DFT results

Calculations on SrNbVO6 (C2) with DFT-r2SCAN yield a net moment of 0.00 μB per atom.
With r2SCAN+rVV10, we obtain for AuGa3O6 (P2/m) a net moment of 0.00 μB per atom.
With DFT-r2SCAN, we obtain for HfNiH3 (Cmcm) a net moment of 0.00 μB per atom.
With r2SCAN+rVV10, we obtain for CoBr2 (Pnnm) a net moment of 0.00 μB per atom.
With r2SCAN+U, we obtain for Fe2TiO5 (C2/m) a net moment of 0.00 μB per atom.
Calculations on In2TaO5 (P2/c) with DFT-r2SCAN yield a net moment of 0.00 μB per atom.
Calculations on CuFe5N4 (P-4m2) with DFT-r2SCAN yield a net moment of 0.28 μB per atom.
Calculations on Ba3V2O7 (P21/c) with DFT-r2SCAN (remark: the magnetic order is undecided) yield a net moment of 0.17 μB per atom.
Calculations on Ni3TiTe5 (Pm) with r2SCAN+rVV10 yield a net moment of 0.00 μB per atom.
With DFT-r2SCAN, we obtain for Ca3NbO5 (Cmc2_1) a net moment of 0.11 μB per atom.
Calculations on Ni2HfO3(O2) (Pnnm) with DFT-HSE06 yield a net moment of 0.00 μB per atom.
With DFT-r2SCAN, we obtain for Y2Si (I4/mmm) (remark: the magnetic order is undecided) a net moment of 0.15 μB per atom.
With r2SCAN+U, we obtain for Zn2FeScO5 (Pca2_1) a net moment of 0.00 μB per atom.
Calculations on BaCr2TiO6 (Cmcm) with r2SCAN+U yield a net moment of 0.00 μB per atom.
With r2SCAN+rVV10, we obtain for PdTe4 (Pmna) a net moment of 0.00 μB per atom.
With DFT-r2SCAN, we obtain for Pt5Si2 (I4/m) a net moment of 0.00 μB per atom.